Mg2NbGa4 (I4/mmm) by r2SCAN -> imaginary dielectric function ε2 (interband only) at 3 eV 22, imaginary dielectric function ε2 (interband only) at 5 eV 7.6
VRhPtZn (P4mm) by r2SCAN -> imaginary dielectric function ε2 (interband only) at 3 eV 19, imaginary dielectric function ε2 (interband only) at 5 eV 7.8
intermetallic Ru₂Ir (#8) by r2SCAN -> imaginary dielectric function ε2 (interband only) at 0.5 eV 74, imaginary dielectric function ε2 (interband only) at 0.75 eV 53, imaginary dielectric function ε2 (interband only) at 1 eV 45, imaginary dielectric function ε2 (interband only) at 1.25 eV 38, imaginary dielectric function ε2 (interband only) at 1.5 eV 43, imaginary dielectric function ε2 (interband only) at 2 eV 48
BaIr2Ga2 (Fddd) by r2SCAN -> imaginary dielectric function ε2 (interband only) at 3 eV 11, imaginary dielectric function ε2 (interband only) at 5 eV 5.0